Formula; Symmetry; Case; Theory; Remark; Heat of solution from its element [eV]
1T-TiTe₂; P3̄m1; isolated P solute atom; r2SCAN+rVV10; "it replaces Te; with a chemical potential of -0.6 eV for the replaced atom"; 0.01
rock-salt HfN; Fm3̄m; isolated Sn solute atom; r²SCAN; "it replaces Hf; with a chemical potential of -1.16 eV for the replaced atom"; 5.28